Compound  Symmetry  Method  Result
scheelite-type calcium molybdate  #88  r2SCAN  Frohlich mass (hole) 3.0 m_e; Frohlich mass (electron) 3.0 m_e
monoclinic aluminum selenide  #9  r²SCAN+rVV10 and r²SCAN  largest shear thickness coupling k2 1.0 %; largest clamped film e31f 0.16 C/m²; largest harvesting figure 0.37 GPa